Task: estimate the r²SCAN result for Sc6BiSb3As2 in C2/m.
Answer: states at the Fermi level per eV per atom of its element (As 4p) 0.056

Task: estimate the r²SCAN result for CrNi2Cu in P4/mmm.
Answer: volume 11.2 Å³ per atom

Task: estimate the r²SCAN result for Co3GaGe2 in P6/mmm.
Answer: nearest neighbours (Co–Ge) 2.40 Å and nearest neighbours (Co–Ga) 2.48 Å

Q: What does r²SCAN give for CaYMg2Au4 in R-3m?
A: The interband ε2 (0.5 eV) is 101, the interband ε2 (0.75 eV) is 54, the interband ε2 (1 eV) is 25, the interband ε2 (1.25 eV) is 12, the interband ε2 (1.5 eV) is 7.7 and the interband ε2 (2 eV) is 5.5.

Task: estimate the r2SCAN + SOC result for NaClF2 in P63/mmc.
Answer: valence spin splitting 0.00 meV, valence spin splitting coefficient α 0.00 eV Å, conduction spin splitting 0.00 meV and conduction spin splitting coefficient α 0.00 eV Å

Task: estimate the HSE06 result for RbGeVI6 in P312.
Answer: computed band gap 1.34 eV

Task: estimate the r²SCAN result for CaY2InN in P4/mmm.
Answer: colour CIELAB (L*) 73, colour CIELAB (a*) -4, colour CIELAB (b*) -1 and colour CIELAB (C*) 4

Task: estimate the r2SCAN+rVV10 result for C16H10F6N2O2Pd in P-1.
Answer: electrons per atom (filled shells, C 2p) 2.5, band centre from the valence band top (filled shells, C 2p) -5.91 eV, electrons per atom (filled shells, O 2p) 4.6, band centre from the valence band top (filled shells, O 2p) -4.91 eV, electrons per atom (filled shells, F 2p) 5.1 and band centre from the valence band top (filled shells, F 2p) -6.88 eV